r2SCAN meta-GGA gives Ba2CaAg (space group P4mm) a 5p-projected electron count per Ba site in the occupied bands of 6.0, an occupied Ba 5p band center relative to the Fermi level of -14.62 eV, a 4d-projected electron count per Ag site in the occupied bands of 9.9 and an occupied Ag 4d band center relative to the Fermi level of -4.88 eV.

r2SCAN meta-GGA predicts that Ag$_{8}$Ga$_{2}$Sn (space group Imm2) has an unscreened intraband plasma energy of 5.88 eV, a minimum Drude plasma frequency over polarization directions of 5.01 eV, a ħω of the lowest plasmon of 10.42 eV, a −ε$_{1}$/ε$_{2}$ at 633 nm of 0.97, a solar absorptance α$_{s}$ (opaque) of 25 % and a visible light transmittance of a 10 nm film of 30 %.

r2SCAN+U gives MnTaO$_{4}$ (space group C2/m) a calculated direct-gap volume deformation potential a$_{V}$ of -0.50 eV, a relative change in magnetic moment per unit volumetric strain, (dM/M)/(dV/V) of 0.25 and a hydrostatic bulk modulus of 172 GPa.

r2SCAN+rVV10 gives Ba2GeSe (space group Cmcm) an interband ε$_{2}$ averaged over 800–2500 nm of 4.9.

r2SCAN+rVV10 gives Cs4B9Se9 (space group P-1) a formation energy relative to the convex hull of 0.0 meV atom⁻¹, a crystal binding energy relative to isolated atoms of 4.54 eV per atom and a volumetric mass density of 3.88 g/cm3.

r2SCAN meta-GGA predicts that La2Co5Zn12 (space group R-3m) has a product of resistivity and electron mean free path along the least favourable axis of 26.5 ×10⁻¹⁶ Ω m² and a transport spin polarization of 74 %.

r2SCAN meta-GGA gives PrRhGe$_{3}$ (space group I4mm) a shortest Rh–Ge distance of 2.40 Å and a shortest Pr–Ge distance of 3.22 Å.

r2SCAN+U+rVV10 gives monoclinic MnC2O4·2H2O an average QTAIM atomic volume of Mn of 10.6 Å3, an average QTAIM atomic volume of H of 1.7 Å3, an average QTAIM atomic volume of C of 4.9 Å3 and an average QTAIM atomic volume of O of 15.7 Å3.

r2SCAN+rVV10 predicts that Ba2PdZn (space group R3m) has an average Bader charge of Ba of 0.78 e, an average Bader charge of Pd of -1.24 e and an average Bader charge of Zn of -0.32 e.

r2SCAN+rVV10 gives C12H11ClN4O2 (space group P-1) an energy separation ΔE to the next valence band of 0.05 eV.

r2SCAN meta-GGA gives Y2Nb2Ge2C (space group I4/mmm) an yttrium 4d density of states at the Fermi energy per eV per yttrium atom of 0.78, a niobium 4d density of states at the Fermi energy per eV per niobium atom of 0.73, a germanium 4s density of states at the Fermi energy per eV per germanium atom of 0.010, a germanium 4p density of states at the Fermi energy per eV per germanium atom of 0.14 and a carbon 2p density of states at the Fermi energy per eV per carbon atom of 0.15.

r2SCAN meta-GGA predicts that BaInSn$_{6}$ (space group Amm2) has a width of the hyperbolic frequency range of 0.00 eV and an interband ε$_{2}$ averaged over 800–2500 nm of 73.

r2SCAN+U predicts that Ba$_{8}$Mn$_{8}$O$_{23}$ (space group Amm2) has a shear modulus of 45.8 GPa, an elastic modulus (E) of 119 GPa, a Poisson coefficient of 0.30, a volumetric mass density of 5.91 g/cm3, a hydrostatic bulk modulus of 99.1 GPa and a universal anisotropy index (5G_V/G$_{R}$ + K$_{V}$/K$_{R}$ − 6) of 1.8.

r2SCAN shifted to the HSE06 gap predicts that K$_{4}$Er(P$_{3}$O$_{9}$)$_{2}$Cl·3H$_{2}$O (space group P6$_{3}$/m) has a n$_{∞}$ of 1.56, a high-frequency dielectric constant of 2.44, a real part of the complex refractive index at 589 nm of 1.57, a long-wavelength refractive-index anisotropy of 0.031, a birefringence at a wavelength of 589 nm of 0.032 and an Abbe value of 75.

r2SCAN meta-GGA predicts that Li$_{2}$CaMg$_{10}$ (space group Fmmm) has a reflectivity at 450 nm of 82 %, a reflectivity at 550 nm of 82 %, a reflectivity at 633 nm of 82 % and a reflectivity at 650 nm of 82 %.

r2SCAN meta-GGA gives Sr$_{2}$YAu$_{4}$Ga$_{3}$ (space group P$\bar{4}$m2) a shortest Au–Ga distance of 2.54 Å, a shortest Y–Au distance of 2.87 Å and a shortest Sr–Au distance of 3.40 Å.